Task: estimate the r2SCAN, averaged at 300 K, over all directions result for SrGeO₃ [Pm3̄m, cubic].
Answer: mean hole effective mass mh* 1.72 m_0

Q: What does r2SCAN, averaged at 300 K, over all directions give for Mg₂GeSiN₄ [I4̄, tetragonal]?
A: The mean hole effective mass mh* is 2.13 m_0.

Task: estimate the a calculation of effective masses (r2SCAN on HSE06's structure, without spin-orbit coupling) result for antiperovskite Ca₃BiN [Pm3̄m, cubic].
Answer: mean hole effective mass mh* 0.28 m_0, mh* along the lightest direction 0.28 m_0, maximum eigenvalue of the hole effective-mass tensor 0.28 m_0, DOS effective mass md* for holes 0.54 m_0, VB1–VB2 splitting at the VBM 0.00 eV and smallest separation ΔE_min to the next band for near-edge hole states 0.00 eV

Q: What does r2SCAN, averaged at 300 K, over all directions give for CaZnO₂ [Pnma, orthorhombic]?
A: The mean hole effective mass mh* is 1.59 m_0.

Q: What does r2SCAN+rVV10, averaged at 300 K give for trigonal ZrMo₂O₈ [P3̄1c, trigonal]?
A: The mean hole effective mass mh* is 7.18 m_0.

Q: What does r2SCAN, without spin-orbit coupling, averaged at 300 K, over all directions give for β-Ag₃VO₄?
A: The mean hole effective mass mh* is 1.82 m_0.

Task: estimate the r2SCAN, averaged at 300 K, over all directions result for Lu3Ga5O12 [Ia-3d].
Answer: mean hole effective mass mh* 5.31 m_0

Task: estimate the r2SCAN, averaged at 300 K, over all directions result for YScO3 [Pnma].
Answer: mean hole effective mass mh* 1.44 m_0

Task: estimate the r2SCAN+rVV10, without spin-orbit coupling, averaged at 300 K result for Ra₂PrInTe₅ [Cmc2₁, orthorhombic].
Answer: mean hole effective mass mh* 0.67 m_0

Q: What does r2SCAN, averaged at 300 K, over all directions give for HfW₂O₈ [C2/c, monoclinic]?
A: The mean hole effective mass mh* is 3.27 m_0.

Q: What does r2SCAN+rVV10, averaged at 300 K give for Tl2CdGeTe4 [I-42m]?
A: The mean hole effective mass mh* is 0.45 m_0.

Q: What does r2SCAN+rVV10, averaged at 300 K give for AgMg₂GaTe₄ [I4̄2m, tetragonal]?
A: The mean hole effective mass mh* is 0.79 m_0.

Q: What does r2SCAN, averaged at 300 K, over all directions give for TiSb₁₂O₂₀ [I23, cubic]?
A: The mean hole effective mass mh* is 1.68 m_0.

Task: estimate the r2SCAN, averaged at 300 K, over all directions result for zincblende GeSi.
Answer: mean hole effective mass mh* 0.26 m_0

Q: What does r2SCAN, averaged at 300 K, over all directions give for CaZrN₂ [R3̄m, rhombohedral]?
A: The mean hole effective mass mh* is 0.52 m_0.

Task: estimate the r2SCAN, averaged at 300 K, over all directions result for CdAs₂O₆ [P3̄1m, trigonal].
Answer: mean hole effective mass mh* 2.09 m_0

Q: What does r2SCAN+rVV10, averaged at 300 K give for YMo2SbO9 [C2/c]?
A: The mean hole effective mass mh* is 16.09 m_0.

Q: What does r2SCAN, averaged at 300 K, over all directions give for PbSi3O8 [P3221]?
A: The mean hole effective mass mh* is 6.83 m_0.

Q: What does r2SCAN, averaged at 300 K, over all directions give for ReP₃ [Pnma, orthorhombic]?
A: The mean hole effective mass mh* is 0.56 m_0.

Q: What does r2SCAN+rVV10, averaged at 300 K give for 16H polytype of CdI₂ [P6₃mc, hexagonal]?
A: The mean hole effective mass mh* is 1.44 m_0.

Task: estimate the r2SCAN+rVV10, averaged at 300 K result for Li2TeCl6 [P-31m].
Answer: mean hole effective mass mh* 1.44 m_0

Task: estimate the r2SCAN, averaged at 300 K, over all directions result for pyrochlore Ho₂Sn₂O₇.
Answer: mean hole effective mass mh* 1.83 m_0

Q: What does r2SCAN, averaged at 300 K, over all directions give for Ca₂Pb₃O₈ [C2/m, monoclinic]?
A: The mean hole effective mass mh* is 4.96 m_0.

Task: estimate the r2SCAN, averaged at 300 K, over all directions result for Ga4GeSb2Se [I-4].
Answer: mean hole effective mass mh* 0.35 m_0

Q: What does r2SCAN+rVV10, averaged at 300 K give for double perovskite Cs₂NaBiBr₆?
A: The mean hole effective mass mh* is 2.35 m_0.

Task: estimate the r2SCAN, without spin-orbit coupling, averaged at 300 K, over all directions result for MgS [F-43m].
Answer: mean hole effective mass mh* 1.578 m_0

Q: What does r2SCAN, averaged at 300 K, over all directions give for SrGe₂O₅ [C2/c, monoclinic]?
A: The mean hole effective mass mh* is 8.09 m_0.

Q: What does r2SCAN, averaged at 300 K, over all directions give for cubic BaSnO₃?
A: The mean hole effective mass mh* is 1.94 m_0.

Task: estimate the r2SCAN+rVV10, averaged at 300 K result for Sn2Sb2Te4S [P-3m1].
Answer: mean hole effective mass mh* 0.10 m_0

Q: What does r2SCAN, without spin-orbit coupling, averaged at 300 K, over all directions give for SrBiO3 [R3]?
A: The mean hole effective mass mh* is 14.13 m_0.

Task: estimate the r2SCAN+rVV10, without spin-orbit coupling, averaged at 300 K, over all directions result for In₄Se₃ [Pnnm, orthorhombic].
Answer: mean hole effective mass mh* 0.26 m_0

Q: What does r2SCAN+rVV10, averaged at 300 K give for Hg3BeSe4 [I-42m]?
A: The mean hole effective mass mh* is 0.57 m_0.